{"compound": "Cd3GeSe5", "space_group": "C2221", "method": "PET-MAD, Reuss's bound at 300 K (on a structure that the potential relaxed and DFT didn't)", "Reuss bulk modulus at 300 K by a learned potential [GPa]": 34}